Simulation summary

Compound, Symmetry, Case, Method, "Near-Fermi-level density of states (DOS, window half-width ≈ 0.2 eV) [states/eV per atom]"
ScPtNiGa, P63mc, "(11-20) surface plane, 10.4 Å thick", r²SCAN, 0.579